{"formula": "Cd4HgS4Se", "sg": "Imm2", "case": "(010) surface plane, 6.3 Å film", "xc": "DFT-PBEsol", "calculated band gap [eV]": 1.29}
{"formula": "Zr5Ti4Ir4", "sg": "I4/m", "case": "(110) surface plane, 14.9 Å film", "xc": "DFT (LDA)", "calculated band gap [eV]": 0.00}